Q: What does r²SCAN+rVV10 shifted to the HSE06 gap give for C₁₅H₁₈ClF₂NO (space group C2, No. 5)?
A: The refractive index n along [010] at λ = 589 nm is 1.67, the refractive index at 589 nm for light polarized at 9° to a is 1.71 and the index of refraction at 589 nm almost perpendicular to the ab-plane is 1.77.

Q: What does r²SCAN shifted to the HSE06 gap give for Ag2SO3 (space group P21/c)?
A: The refractive index at 589 nm nearly normal to the bc plane is 2.03, the n (λ = 589 nm, E at 3° to c) is 2.14 and the refractive index n along [010] at λ = 589 nm is 2.16.

Task: estimate the r²SCAN shifted to the HSE06 gap+SOC result for BiNa₃Sb₂Sr₃ (space group P-62m, No. 189).
Answer: refractive index at 589 nm (E ⊥ c) 4.07 and refractive index along the c axis at 589 nm 3.48

Q: What does r²SCAN+rVV10 shifted to the HSE06 gap give for C₃₈H₃₂As₂ (space group C2, No. 5)?
A: The refractive index n along [010] at λ = 589 nm is 1.83, the index of refraction at 589 nm almost perpendicular to the ab-plane is 1.83 and the refractive index at 589 nm for light polarized at 10° to a is 1.92.

Q: What does r²SCAN+rVV10 shifted to the HSE06 gap give for InSeBr (space group C2/m)?
A: The refractive index at 589 nm for light polarized at 6° to a is 2.41, the refractive index n along [010] at λ = 589 nm is 2.44 and the index of refraction at 589 nm almost perpendicular to the ab-plane is 2.46.

Task: estimate the r²SCAN+rVV10 shifted to the HSE06 gap result for Br₆Cs₂KNb (space group C2/m, No. 12).
Answer: refractive index at 589 nm for light polarized at 6° to a 1.69, refractive index n along [010] at λ = 589 nm 1.72 and index of refraction at 589 nm almost perpendicular to the ab-plane 1.76

Task: estimate the r²SCAN shifted to the HSE06 gap result for Gd2W3O12 (space group C2/c).
Answer: refractive index n along [010] at λ = 589 nm 2.04, refractive index at 589 nm for light polarized at 31° to a 2.08 and n (λ = 589 nm, E at 11° to c) 2.11

Task: estimate the r²SCAN+U shifted to the HSE06 gap result for CeF₈Ni₂ (space group C2/m, No. 12).
Answer: index of refraction at 589 nm almost perpendicular to the ab-plane 2.02, refractive index at 589 nm for light polarized at 10° to a 2.10 and refractive index n along [010] at λ = 589 nm 2.16

Q: What does r²SCAN shifted to the HSE06 gap give for AlCu₂GaS₄ (space group I-4, No. 82)?
A: The refractive index at 589 nm (E ⊥ c) is 2.62 and the refractive index along the c axis at 589 nm is 2.61.

Task: estimate the r²SCAN+rVV10 shifted to the HSE06 gap result for BrI₂Si (space group C2/m, No. 12).
Answer: n (λ = 589 nm, E at 4° to c) 1.93, refractive index at 589 nm nearly normal to the bc plane 2.10 and refractive index n along [010] at λ = 589 nm 2.18

Q: What does r²SCAN shifted to the HSE06 gap give for KNa₂O₅Pu (space group Immm, No. 71)?
A: The refractive index for 589 nm light polarised parallel to the a-axis is 2.03, the refractive index n along [010] at λ = 589 nm is 2.03 and the refractive index along the c axis at 589 nm is 2.04.

Task: estimate the r²SCAN+rVV10 shifted to the HSE06 gap result for C₂₄H₂₂FeN₄O₂ (space group P-1, No. 2).
Answer: n (λ = 589 nm, E at 38° to c) 1.69, refractive index at 589 nm for light polarized at 14° to a 1.83 and refractive index n at 30° from [010] (λ = 589 nm) 1.88